DFT results

[rev-vdW-DF2] SiH₃ on Si-terminated CoSi₂(111) with 1.8 preadsorbed PF₃ per nm², cell cross-section 1.12 nm^2: nearest-neighbour Si_ads–Co_surf distance = 2.38 angstrom, shortest bond between an Si atom of the adsorbate and an Si atom of the surface = 2.90 angstrom, longest Si-H bond length in the adsorbate = 1.51 angstrom